tetragonal ZrSiO4 (I41/amd, #141), copper replacing zirconium by DFT-HSE06 => closest copper–oxygen distance, charge state -3 2.21 Å, displacement of Cu from the lattice site in charge state -3 0.01 Å